DFT results

crystal  symmetry  case  functional  remark  result  lab value
B3 MgSe  -  -2.4% biaxial strain in the (111) plane  PBEsol on HSE06 bands + SOC  -  electron mobility at 300 K (mean over directions) 319.9 cm²/(V s); electron mobility at 300 K (in the strained plane, on average) 307.1 cm²/(V s); electron mobility at 300 K (normal to the strained plane) 345.6 cm²/(V s); hole mobility at 300 K (mean over directions) 28.52 cm²/(V s); hole mobility at 300 K (in the strained plane, on average) 38.21 cm²/(V s); hole mobility at 300 K (normal to the strained plane) 9.127 cm²/(V s)  -
Na2RbPS4  I-42m  -  DFT (PBEsol)  -  computed smallest direct gap 2.534 eV  -
Ta2O5  Cmmm, no. 65  +1.6% biaxial strain in the (010) plane  DFT (PBEsol)  -  mean electronic relative permittivity 5.535; long-wavelength refractive index (mean over directions) 2.353  unstrained Ta2O5 (phase not stated): electronic permittivity = 4.8, refractive index = 2.28 (at 400 nm)
ZrSnS2Te2  Cm, no. 8  -  DFT (r2SCAN)  doubtful: it includes the strain energy of another functional's geometry  formation energy -0.83 eV/atom  -